Computed values

Q: What does RPBE on rescaled r2SCAN geometries give for a freestanding [110]-oriented nanowire, 0.58 nm in diameter, of triniobium aluminide (Pm-3n, #223) (11-atom Al3Nb8 repeat unit, axial transport at 300 K) (remark: not checked against measurements; partly reconstructed from the ideal cut; functionals differ widely on its moments; very sensitive to the Fermi level)?
A: The Sharvin conductance at a Fermi-level offset of -0.2 eV is 0.969 G₀, the Sharvin conductance at a Fermi-level offset of -0.1 eV is 0.665 G₀, the Sharvin conductance at a Fermi-level offset of +0.1 eV is 1.42 G₀ and the Sharvin conductance at a Fermi-level offset of +0.2 eV is 1.22 G₀.